DFT results

| Compound | System | Method | Remark | Result |
|---|---|---|---|---|
| V_O–F complex near the a-SiO<sub>2</sub>/a-InGaZnO<sub>4</sub> interface | depth in a-InGaZnO<sub>4</sub> = 6.3 Å, relative to interface 2 | DFT-HSE06 | one site in one model; an unsure charge correction; a lower structure may be missing; not checked against measurements | detachment energy of fluorine as a free atom when the Fermi level lies at the valence band edge of amorphous InGaZnO<sub>4</sub> 2.24 eV; energy released on binding a free F atom, with the Fermi level at mid-gap of amorphous InGaZnO<sub>4</sub> 3.55 eV; dissociation energy for release of a free F atom, E<sub>F</sub> = E<sub>CBM</sub> of a-InGaZnO<sub>4</sub> 4.87 eV |
| an O vacancy with added F near the interface of amorphous Al2O3 on amorphous InGaZnO4 | 2.0 Å into the amorphous Al2O3 from interface 2 | DFT-r2SCAN | one site in one model; not checked against measurements | binding energy with respect to atomic F (positive = exothermic binding), q = +1 → +1 7.67 eV |